Mo8TaTi3 [Immm, orthorhombic], lead substitutional on molybdenum (next to 9 Mo, 2 Ta and 3 Ti), 1 in every 24 substituted | AM05 | density of states N(E) averaged over approximately E_F ± 0.4 eV: 0.769 states/eV per atom
BaMnP2Rh (1 0 0) [I-4m2, tetragonal], 7.8 Å slab | r2SCAN | density of states N(E) averaged over approximately E_F ± 0.2 eV: 0.410 states/eV per atom | degree of spin polarisation around E_F: 21.14 % | maximum site-projected spin moment: 3.475 μB
wurtzite-stannite Ag2S4SiZn | HSE06 | computed E_gap: 2.51 eV [measured: Ag2S4SiZn (monoclinic, Pc): band gap = 3.28 eV (direct)]
CrPdAs [Pnma], (001) surface, 7.5 Å film | HSE06 (remark: doubtful: it includes the strain energy of another functional's geometry) | surface energy: 1.20 J m⁻²
Sr2Cu3InSn4 [P-4m2], Zn substituting for Cu (5-fold site), 1 in 12 | PBEsol+D3(BJ) | density of states N(E) averaged over approximately E_F ± 0.4 eV: 0.316 states/eV per atom
FeGa2Y8 (1 1 0) [C2/m, monoclinic], 14.3 Å slab | HSE06 | computed E_gap: 0.00 eV
MgNiO3 (0001) [R-3, rhombohedral], 4.5 Å slab | TASK | ionisation energy: 4.02 eV
2H-copper aluminum dioxide [P6_3/mmc, hexagonal], arsenic substitutional on aluminum, 1 in every 8 substituted | HISS | computed widest band gap in the vicinity of the Fermi level: 3.068 eV | computed highest occupied to lowest unoccupied eigenvalue gap: 3.068 eV
CoIn2Zr6 [P-62m, hexagonal], scandium substitutional on zirconium (13-fold site), 1 in every 18 substituted | r²SCAN+SOC | substitution energy: -0.16 eV
AlTaY [P4/nmm, tetragonal], neutral yttrium vacancy, 24-site supercell, all Δμ = 0 relative to the elemental phases | HSE06 (remark: doubtful: it includes the strain energy of another functional's geometry) | ΔE_f: 3.82 eV
Cu3AsS4 [P-43m], In substituting for Cu, 1 in 12 | HSE06 | substitution energy: 0.49 eV
germanium disulphide [P4_2/nmc, tetragonal], selenium substitutional on sulfur, 1 in every 16 substituted | PET-OMAD-S+D3(BJ) (machine-learned potential) | substitution energy: 0.43 eV
PdNi [P3m1] | MEAM (force field) | B_0: 187 GPa
C2GaNb4P [P-6m2, hexagonal] | HSE06 (remark: doubtful: it includes the strain energy of another functional's geometry) | formation energy per atom: -0.82 eV/atom
MoPt3 [I4/mmm, tetragonal] | r2SCAN | density of states N(E) averaged over approximately E_F ± 0.4 eV: 0.743 states/eV per atom
Ba2Sn2S3O3 [Fmmm] | AM05 | mean atomic volume: 20.0 Å³ per atom